formula & symmetry & system & method & average outward breathing displacement of the defect's nearest neighbours [Å] & max. displacement of host atoms [Å] \\
\hline
Sc3IrO6 & R-3 & V_Ir^{0} (site 1 of 2), 40 atoms/cell & r2SCAN & 0.106 & 0.160 \\
In3AlSb4 & Pm & V_Al^{0}, 32 atoms/cell & r2SCAN & -0.271 & 0.421 \\
Cd7HgS7Se & Cm & V_S^{0} (site 4 of 5), 32 atoms/cell & r2SCAN & -0.224 & 0.780 \\
Y2IrNi & Fm-3m & neutral Y vacancy, 32-atom cell & r2SCAN & 0.148 & 0.203 \\
HfNbN2 & Pbcm & Hf_Nb^{0}, 32 atoms/cell & r2SCAN & 0.014 & 0.032 \\
In5GaN6 & Cm & V_In^{0} (site 3 of 5), 36 atoms/cell & r2SCAN & 0.221 & 0.239 \\
Ta2Pt9Al & P4/mmm & V_Pt^{0} (site 2 of 4), 24 atoms/cell & r2SCAN & -0.043 & 0.077 \\
TiWN2 & P3m1 & V_N^{0} (next to 4 W), 32 atoms/cell & r2SCAN & -0.091 & 0.119 \\
YRh3Sn2 & P6mm & neutral Sn vacancy, 36-atom cell & r2SCAN & 0.007 & 0.180 \\
Mg3Cd3Zn2Se8 & P-4 & neutral Cd vacancy (site 2 of 2), 32-atom cell & r2SCAN & -0.040 & 0.092 \\
MgAl2Se4 & I-4 & neutral Al-on-Mg antisite, 56-atom cell & r2SCAN & -0.137 & 0.138 \\
In2Ga3PSb4 & Cm & V_Ga^{0} (next to 3 P and 1 Sb), 30 atoms/cell & r2SCAN & 0.099 & 0.420 \\
LaMnIn5 & P4/mmm & V_In^{0} (11-fold site), 28 atoms/cell & r2SCAN & -0.047 & 0.152 \\
Au3Ag2In & Pmmn & V_Ag^{0}, 24 atoms/cell & r2SCAN & -0.049 & 0.161 \\
YRh4NiGa2 & P4/mmm & V_Ga^{0} (8-fold site), 32 atoms/cell & r2SCAN & -0.031 & 0.056 \\
CsTe4 & P21/c & neutral Cs vacancy, 40-atom cell & r2SCAN & -0.005 & 0.154 \\
TiNbCAs & P-3m1 & C_Ti^{0}, 32 atoms/cell & r2SCAN & -0.350 & 0.351 \\
Ta12V & R-3m & neutral Ta vacancy (16-fold site), 52-atom cell & r2SCAN & 0.038 & 0.177 \\
MnRh5 & P4/mmm & V_Mn^{0}, 48 atoms/cell & r2SCAN & -0.031 & 0.088 \\
CaMg2LaAg4 & R-3m & Mg_La^{0}, 32 atoms/cell & r2SCAN & -0.312 & 0.325 \\
Ti4IrRh & P4/mmm & Rh_Ir^{0}, 24 atoms/cell & r2SCAN & -0.003 & 0.010 \\
Hf2ZrTiS8 & P3m1 & neutral S vacancy (site 6 of 8), 36-atom cell & r2SCAN+D3(BJ) & 0.374 & 0.394 \\
Y2Pt3AuAl4 & P-4m2 & V_Al^{0} (site 1 of 3), 30 atoms/cell & r2SCAN & -0.122 & 0.124 \\
PtSSe & P-3m1 & Se_S^{0}, 24 atoms/cell & r2SCAN+D3(BJ) & 0.036 & 0.089 \\
CaNiGa4 & Pmma & V_Ga^{0} (next to 2 Ni), 24 atoms/cell & PBEsol & -0.022 & 0.174 \\
KNaZn3O4 & Cm & neutral Zn vacancy (site 3 of 3), 27-atom cell & r2SCAN & 0.220 & 0.360 \\
BaAuIn3 & I4mm & neutral Ba-on-In antisite (4-fold site), 25-atom cell & r2SCAN & 0.242 & 0.473 \\
Ti2VCN2 & I4/mmm & N_C^{0}, 30 atoms/cell & r2SCAN & 0.040 & 0.092 \\
In4GaB2As7 & Imm2 & neutral B vacancy, 28-atom cell & r2SCAN & -0.213 & 1.731 \\
V6WGe & Amm2 & neutral Ge-on-V antisite (site 3 of 4), 32-atom cell & r2SCAN & 0.024 & 0.147 \\
MnPdP & P4/nmm & neutral P vacancy, 24-atom cell & r2SCAN & -0.026 & 0.042 \\
Zr4CoPd & P4/mcc & V_Pd^{0}, 24 atoms/cell & r2SCAN & -0.029 & 0.036 \\